{"compound": "MgNSe3", "space_group": "No. 148", "method": "LDA", "density of states within about 0.2 eV of the Fermi level [states/eV per atom]": 0.166}
{"compound": "NbWMn2", "space_group": "Fm-3m", "method": "HSE06", "remark": "doubtful: it includes the strain energy of another functional's geometry", "formation energy [eV per atom]": 0.72}
{"compound": "ZnCdHg4Se2Te4", "space_group": "No. 5", "method": "GW (G0W0@PBEsol)", "calculated smallest direct gap [eV]": 1.897}
{"compound": "Sn5Se4", "space_group": "No. 87", "method": "PBEsol", "density of states within about 0.2 eV of the Fermi level [states/eV per atom]": 0.419}